## Mg diffusion along the (10-12)[1-210] symmetric tilt grain boundary in hcp Ru
GGA-PBEsol results
remark: the same calculation in r2SCAN missed its lab check; may depend on the cell's width
minimum activation energy over directions, referenced to bulk diffusion: -1.26 eV
lowest grain-boundary diffusion activation energy relative to bulk, including the segregation energy: -1.88 eV

## Ta self-diffusion along the Σ7 (321)[-111] symmetric tilt grain boundary in bcc Ta
r²SCAN results
remark: this method missed its lab check; metastable, as the host can rebuild around the defect; may depend on the cell's width
minimum activation energy over directions, referenced to bulk diffusion: -1.80 eV